Calculated properties

the gas-phase abstraction HfCl4 + SiCl3 → HfCl3 + SiCl4 by ωB97X-D3(BJ) → Δ_rS(298 K, 1 bar) -9.3 J/(mol K), zero-point energy correction to the reaction enthalpy 1.8 kJ mol⁻¹
the gas-phase abstraction Pt(CH3)2(cod) + Cl → Pt(CH2)(CH3)(cod) + HCl, cod: 1,5-cyclooctadiene by ωB97X-D3(BJ) → Δ_rS(298 K, 1 bar) 29.2 J/(mol K), zero-point energy correction to the reaction enthalpy -16.5 kJ mol⁻¹
gas-phase reaction SiCl3(CH2CH2CH3) + SiF(OSiH3)3 → SiFCl2(CH2CH2CH3) + SiCl(OSiH3)3, second reactant: a molecular model of a fluoride; surface modeled: silica by ωB97X-D3(BJ) → Δ_rS(298 K, 1 bar) 25.1 J/(mol K), zero-point energy correction to the reaction enthalpy -1.1 kJ mol⁻¹
the gas-phase insertion ZnCl2 + SiH2 → Zn(SiH2Cl)Cl by ωB97X-D3(BJ) → Δ_rS(298 K, 1 bar) -132.2 J/(mol K), zero-point energy correction to the reaction enthalpy 16.3 kJ mol⁻¹
gas-phase protolysis Ru(EtCp)2 + HCl → Ru(EtCp)Cl + EtCpH, EtCpH: 1-ethylcyclopentadiene by ωB97X-D3(BJ) → Δ_rS(298 K, 1 bar) 74.9 J/(mol K), zero-point energy correction to the reaction enthalpy 6.3 kJ mol⁻¹
gas-phase reaction Al(CH3CH(CH3)O)(CH3)2 + Si(OOH)(OSiH3)3 → Al(OOSi(OSiH3)3)(CH3CH(CH3)O)(CH3) + CH4, second reactant: a molecular model of a hydroperoxide; surface modeled: silica by ωB97X-D3(BJ) (remark: the new group bends back onto the metal, which a surface may not allow) → Δ_rS(298 K, 1 bar) -111.4 J/(mol K), zero-point energy correction to the reaction enthalpy 2.8 kJ mol⁻¹
the gas-phase reaction Ru(C2H5)Cp(CO)2 + SiH(NH2)3 → RuHCp(CO)2 + Si(NH2)3(CH2CH3), second reactant: a molecular model of a hydride on nitride; surface modeled: silicon nitride by ωB97X-D3(BJ) → Δ_rS(298 K, 1 bar) 9.5 J/(mol K), zero-point energy correction to the reaction enthalpy -1.8 kJ mol⁻¹
gas-phase reaction SiCl(CH3)3 + Si(NH2)3 → Si(CH3)3 + SiCl(NH2)3, second reactant: a molecular model of a K centre, which is a threefold Si with an unpaired electron; surface modeled: silicon nitride by ωB97X-D3(BJ) → Δ_rS(298 K, 1 bar) -3.2 J/(mol K), zero-point energy correction to the reaction enthalpy 1.8 kJ mol⁻¹
gas-phase ligand-exchange reaction In(CH3)3 + SiH2I2 → In(CH3)2I + SiH2ICH3 by ωB97X-D3(BJ) → Δ_rS(298 K, 1 bar) -6.7 J/(mol K), zero-point energy correction to the reaction enthalpy 5.6 kJ mol⁻¹
gas-phase reaction between MoO2F2 and SiH3 yielding MoO2F and SiH3F by abstraction by ωB97X-D3(BJ) → Δ_rS(298 K, 1 bar) 15.8 J/(mol K), zero-point energy correction to the reaction enthalpy 7.3 kJ mol⁻¹
gas-phase ligand-exchange reaction MoO2F2 + Al(C2H5)3 → MoO2(C2H5)F + Al(C2H5)2F by ωB97X-D3(BJ) → Δ_rS(298 K, 1 bar) 20.7 J/(mol K), zero-point energy correction to the reaction enthalpy 1.3 kJ mol⁻¹
gas-phase reaction Si(CH3)2(N(CH3)2)2 + SiF(OH)(OSiH3)2 → Si(CH3)2(N(CH3)2)(OSiF(OSiH3)2) + HN(CH3)2, second reactant: a molecular model of a silanol beside a fluoride; surface modeled: silica by ωB97X-D3(BJ) → Δ_rS(298 K, 1 bar) -45.0 J/(mol K), zero-point energy correction to the reaction enthalpy 7.6 kJ mol⁻¹